DFT results

r2SCAN meta-GGA run on YCoRuP2 [I-4m2] finished: interband ε_2 at 3 eV = 12, interband ε_2 at 5 eV = 8.6
r2SCAN meta-GGA run on CoNiSn6 [C2/m] finished: interband ε_2 at 3 eV = 20, interband ε_2 at 5 eV = 5.9
r2SCAN meta-GGA run on Cu2Sb-type MnAlGe [P4/nmm] finished: interband ε_2 at 0.5 eV = 21, interband ε_2 at 0.75 eV = 23, interband ε_2 at 1 eV = 18, interband ε_2 at 1.25 eV = 21, interband ε_2 at 1.5 eV = 22, interband ε_2 at 2 eV = 16
r2SCAN meta-GGA run on LaScAu2Ga2 [P-3m1] finished: interband ε_2 at 3 eV = 9.6, interband ε_2 at 5 eV = 9.9
r2SCAN meta-GGA run on TbPtIn [P-62m] finished: interband ε_2 at 3 eV = 11, interband ε_2 at 5 eV = 8.0
r2SCAN meta-GGA run on TbGa2 [P6/mmm] finished: interband ε_2 at 3 eV = 14, interband ε_2 at 5 eV = 10
r2SCAN+rVV10 run on Tl4PoSe5 [I4/m] finished: interband ε_2 at 3 eV = 12, interband ε_2 at 5 eV = 6.0
r2SCAN meta-GGA run on Mg8Cu2Zn [Immm] finished: interband ε_2 at 0.5 eV = 156, interband ε_2 at 0.75 eV = 59, interband ε_2 at 1 eV = 25, interband ε_2 at 1.25 eV = 20, interband ε_2 at 1.5 eV = 45, interband ε_2 at 2 eV = 24